formula	space group	theory	result
monoclinic AgCuCl4	C2/c	r²SCAN+rVV10	electron density-of-states effective mass 6.8 m₀; 300 K effective density of conduction-band states NC 4.5e+20 cm⁻³; energy difference from the first conduction band to the next with the same spin 0.00 eV; effective mass (holes) 1.8 m₀; m*_DOS,h 6.2 m₀; effective valence band density of states (300 K) 3.9e+20 cm⁻³
tetragonal BeGaAlSe4	I-4	DFT (r2SCAN)	electron density-of-states effective mass 0.25 m₀; 300 K effective density of conduction-band states NC 3.2e+18 cm⁻³; spacing of the two lowest CBs 0.63 eV; effective mass (holes) 0.88 m₀; m*_DOS,h 2.3 m₀; effective valence band density of states (300 K) 8.7e+19 cm⁻³
orthorhombic ordered Mg0.5Hg0.5S	Pna2_1	DFT (r2SCAN)	electron density-of-states effective mass 0.23 m₀; 300 K effective density of conduction-band states NC 2.7e+18 cm⁻³; spacing of the two lowest CBs 1.05 eV; effective mass (holes) 1.7 m₀; m*_DOS,h 2.3 m₀; effective valence band density of states (300 K) 8.9e+19 cm⁻³
triclinic ordered Rb0.5K0.5NpCl4	P-1	r²SCAN+rVV10	electron density-of-states effective mass 25 m₀; 300 K effective density of conduction-band states NC 3.1e+21 cm⁻³; energy difference from the first conduction band to the next with the same spin 0.02 eV; m*_DOS,h 15 m₀; effective valence band density of states (300 K) 1.4e+21 cm⁻³; energy separation to the next valence band of the same spin 0.01 eV
monoclinic ordered CaIn0.5Al0.5F4	P2/m	DFT (r2SCAN)	electron density-of-states effective mass 1.0 m₀; 300 K effective density of conduction-band states NC 2.6e+19 cm⁻³; spacing of the two lowest CBs 2.48 eV; effective mass (holes) 2.2 m₀; m*_DOS,h 3.6 m₀; effective valence band density of states (300 K) 1.7e+20 cm⁻³
orthorhombic Ba2HCl3	Ibam	r²SCAN+rVV10	electron density-of-states effective mass 1.7 m₀; 300 K effective density of conduction-band states NC 5.8e+19 cm⁻³; spacing of the two lowest CBs 0.24 eV; effective mass (holes) 5.2 m₀; m*_DOS,h 8.0 m₀; effective valence band density of states (300 K) 5.7e+20 cm⁻³
tetragonal SrMg3GeN4	I4_1/a	DFT (r2SCAN)	electron density-of-states effective mass 0.26 m₀; 300 K effective density of conduction-band states NC 3.4e+18 cm⁻³; spacing of the two lowest CBs 0.66 eV; effective mass (holes) 2.8 m₀; m*_DOS,h 4.4 m₀; effective valence band density of states (300 K) 2.3e+20 cm⁻³
Rb3Ag2SrF9	C2/m	DFT (r2SCAN)	electron density-of-states effective mass 6.3 m₀; 300 K effective density of conduction-band states NC 4e+20 cm⁻³; energy difference from the first conduction band to the next with the same spin 0.00 eV; effective mass (holes) 2.7 m₀; m*_DOS,h 4.5 m₀; effective valence band density of states (300 K) 2.4e+20 cm⁻³
C30H22Co2N4O10	P-1	r²SCAN+rVV10	electron density-of-states effective mass 13 m₀; 300 K effective density of conduction-band states NC 1.2e+21 cm⁻³; energy difference from the first conduction band to the next with the same spin 0.22 eV; m*_DOS,h 22 m₀; effective valence band density of states (300 K) 2.6e+21 cm⁻³; energy separation to the next valence band of the same spin 0.02 eV
C19H14Cl2N2O	P-1	r²SCAN+rVV10	electron density-of-states effective mass 5.7 m₀; 300 K effective density of conduction-band states NC 3.4e+20 cm⁻³; spacing of the two lowest CBs 0.02 eV; effective mass (holes) 12 m₀; m*_DOS,h 8.9 m₀; effective valence band density of states (300 K) 6.6e+20 cm⁻³
orthorhombic Li2IrCl6	Pnnm	DFT (r2SCAN)	electron density-of-states effective mass 1.0 m₀; 300 K effective density of conduction-band states NC 2.7e+19 cm⁻³; energy difference from the first conduction band to the next with the same spin 0.16 eV; energy separation to the opposite-spin conduction band minimum 2.43 eV; effective mass (holes) 2.7 m₀; m*_DOS,h 4.4 m₀
clinoatacamite Cu2(OH)3Cl	-	DFT (r2SCAN)	electron density-of-states effective mass 17 m₀; 300 K effective density of conduction-band states NC 1.8e+21 cm⁻³; energy difference from the first conduction band to the next with the same spin 0.00 eV; effective mass (holes) 5.9 m₀; m*_DOS,h 9.6 m₀; effective valence band density of states (300 K) 7.5e+20 cm⁻³